DFT results

zincblende GaSb [F-43m, No. 216] / DFT (PBEsol) / distance from Ga to Sb (the 4 nearest Sb): 2.65 Å
reaction cyclo[C(CHCH3)CHCHCHCH]* → cyclo[C(CHCH2)CHCHCHCH]* + H* on Al-terminated RuAl(100) / r2SCAN+rVV10//rev-vdW-DF2 (remark: not checked against measurements) / reaction energy (each species adsorbed separately): 0.76 eV
InGaZnO4 in the amorphous phase, H atom (of a hydroxyl; nearest O at 0.983 and 1.86 Å; its O has Ga at 1.95 Å (which has 4 O), In at 2.31 Å (5 O), In at 2.37 Å (5 O)) at interstitial H (charge +1; as a hydroxyl; nearest metals Ga at 2.4 Å, Ga at 2.6 Å, In at 2.7 Å, In at 2.8 Å and In at 2.8 Å) / HSE06 on r2SCAN geometries (remark: such values missed their lab check, which had only other elements; a learned potential made the glass) / quadrupole coupling C_Q of ²H: 0.240 MHz / field-gradient asymmetry η: 0.01
a-SiO2 after densification, one HCl molecule, transition state at a single cell's bottleneck: centre to nearest atom of the empty glass 1.77 Å, ring composition 8 Si and 8 O, shortest guest–glass separation H···O 1.71 Å / r2SCAN+rVV10 (remark: the glass is a bond-switching model; for the intact gas, which may also react with the glass) / Bader charge of the molecule: -0.01 e / bond length in the molecule: 1.308 Å / largest displacement of an atom of the glass: 1.01 Å / strain energy of the glass: 1.25 eV / strain energy that stays once the gas is removed: 0.08 eV
cubic ScAl3 [Pm-3m, No. 221], substitutional Ge on the Al sublattice at an anti-phase boundary on (111), 1/2[1-10] translation across the fault plane / PBEsol on rescaled r2SCAN geometries (VASP) (remark: not checked against measurements) / segregation energy (on the site nearest the fault plane, negative if bound): -0.182 eV
cubic HfN [Fm-3m, No. 225], Ta in solid solution, chemical potentials bounded by the elemental phases or spontaneous vacancy formation, competing compounds not considered / PBEsol on r2SCAN geometries (remark: the same calculation in r2SCAN missed its lab check) / equilibrium activation energy of diffusion by Hf vacancies, from its most stable site (Hf-rich): 6.65 eV / equilibrium activation energy of diffusion by Hf vacancies, from its most stable site (N-rich): 4.75 eV
amorphous oxide with a metal composition of In:Ga:Zn = 5:1:3, Ga atom (neighbours O at 1.80, 1.84 and 1.91 Å; H at 1.65 Å; nearest metal Zn at 3.15 Å; 1.65 Å from the defect) at an O vacancy holding one H (charge -1; as H on metal; the missing O was bonded to 2 In, 1 Ga and 1 Zn; nearest metals Ga at 2.0 Å, In at 2.2 Å, In at 2.2 Å, Zn at 2.3 Å and In at 3.4 Å) / r2SCAN ΔSCF (remark: not checked against measurements; a learned potential made the glass; it may ionize in a larger cell; metals trap two of the electrons, and in HSE06 such forms are almost never as stable as charge +1; without the cell's charged background, about 0.2 eV higher per unit of positive charge) / core-level Ga 2p binding-energy shift (relative to its element's mean in the defect-free film): -0.20 eV
gas-phase dissociative ionization e⁻ + SnMe(OH)2 → SnMe(OH)⁺ + OH + 2 e⁻ / ωB97M-V//ωB97X-D3(BJ) (remark: not checked against measurements) / thermochemical threshold energy at 0 K: 10.64 eV
reaction Al(CH3CH(CH2)CH3)(CH3CH(CH3)O)* → Al(CH3CH(CH3)O)* + CH3CH(CH2)CH3* on Al-terminated γ-TiAl(110) / RPBE//rev-vdW-DF2 (remark: this method puts whole depositions too far uphill) / reaction energy (each species adsorbed separately): 0.59 eV
one V atom on free-standing monolayer 1H-MoS2 with one Mo vacancy / HSE06+rVV10 on r2SCAN+rVV10 geometries (remark: not checked against measurements; a trap on the path costs more to leave; leaving the opening costs more; this method shows no barrier at that structure) / barrier to pass through the sheet from where it lands: -0.13 eV
CH4 adsorbed on Si-terminated ZrSi2(021) (axes c < a < b) / optB88-vdW//rev-vdW-DF2 (remark: the same calculation in rev-vdW-DF2 missed its lab check) / adsorption energy (negative if bound): -0.16 eV
elementary step AlH(CH3)2I* + TaI4* → Ta(CH3)I4* + AlH(CH3)I* on Al-terminated Al3Ta(110) / RPBE//rev-vdW-DF2 (remark: this method puts whole depositions too far uphill) / reaction energy (each species adsorbed separately): 0.77 eV